DFT results

According to r2SCAN with spin–orbit coupling, holes in Ta2Ba2O7 (C2/m) has a 900 K Seebeck coefficient when doped to 1e+18 carriers per cubic centimeter of 836 uV/K, a 900 K Seebeck coefficient when doped to 1e+19 carriers per cubic centimeter of 638 uV/K, a 900 K Seebeck coefficient when doped to 1e+20 carriers per cubic centimeter of 440 uV/K and a 900 K Seebeck coefficient when doped to 1e+21 carriers per cubic centimeter of 243 uV/K.
At the r2SCAN with spin–orbit coupling level, holes in TiCaTeO6 (P312) (remark: The holes are so heavy that they may hop rather than move in bands, which the calculation assumes) shows a maximum S²σ/τ at 300 K of 15 ×10¹⁰ W/(m K² s), a maximum S²σ/τ at 600 K of 19 ×10¹⁰ W/(m K² s) and a maximum S²σ/τ at 900 K of 19 ×10¹⁰ W/(m K² s).
According to DFT-r2SCAN, Ru6Nb7B8 (P6/m) has a resistivity temperature coefficient α at 300 K of 0.43 % per K, a ρ(77 K) of 7.3 μΩ·cm, an electrical resistivity ρ at 300 K of a 8 nm wire oriented along the most favourable of the three axes of 44 μΩ·cm, a 300 K current-weighted mean free path of conduction electrons of 3.6 nm, a Drude relaxation time at 300 K of 9.8 fs and a carrier thermal conductivity at 300 K according to the Wiedemann–Franz law of 9.6 W/(m K).
According to DFT-r2SCAN, W5N6 (P63/mcm) has an average frequency weighted by the W partial VDOS of 205 cm-1 and an average frequency weighted by the N partial VDOS of 588 cm-1.